DFT results

InAl5P6 in P3m1, #156 by GGA-PBEsol → electron effective mass 0.39 m_e
Pb4S3Se in R-3m, at 6 GPa by GGA-PBE → volume 25 Å³/atom
Zr4Cr2C3N3 in P4mm, #99, ferromagnetic order by SCAN (remark: doubtful: the cell isn't fully relaxed) → calculated band gap 0.0 eV
CaB2PtO6 in R-3, #148, (10-10) in-plane biaxial strain of +0.5% by GGA-PBE → lattice constant c 16.30 Å, density 5.304 g/cm³, mean distance to the nearest neighbour 1.552 Å, shortest distance from Ca to its first shell of neighbours 2.387 Å, longest distance from Ca to its first shell of neighbours 2.394 Å, strain normal to the (10-10) plane -0.385 %
BiVO3 in P4mm, #99 by LDA (remark: doubtful: it includes the strain energy of another functional's geometry) → formation energy -1.8 eV/atom
ordered AlP0.25As0.75 in R3m, #160 by GGA-PBE → electron effective mass 0.33 m_e
carbon in Fd-3m, #227, (111) in-plane biaxial strain of -0.5% by GW (G₀W₀@PBE) → calculated band gap 5.6 eV [experiment: unstrained C (diamond, Fd-3m): band gap = 5.5 eV (300 K)]
orthorhombic nickel monogermanide in Pnma, #62, (010) in-plane biaxial strain of -2% by GGA-PBE → longest distance from Ni to its first shell of neighbours 2.815 Å, strain normal to the (010) plane 2.552 %
Co4AlSiO8 in F-43m, #216, uniaxial [111] strain of -1.2% by GGA-PBE → density of states within about 0.4 eV of the Fermi level 0.588 states/eV per atom, spin polarisation near the Fermi level -87.79 %, largest spin moment on one atom 2.613 μB, energy relative to the unstrained cell 0.818 meV/atom, uniaxial stress, positive in tension -2.377 GPa
GaBNSb in Pmm2, #25, P = 3 GPa by rev-vdW-DF2 → density of states within about 0.2 eV of the Fermi level 0.242 states/eV per atom
GeSi2O6 in C222 by r²SCAN → volume 15 Å³/atom
δ-tantalum mononitride in Fm-3m, #225 by GGA-PBE → formation energy -0.8 eV/atom [experiment: TaN (phase not stated): formation enthalpy = -58.2 kcal/mol (298 K)]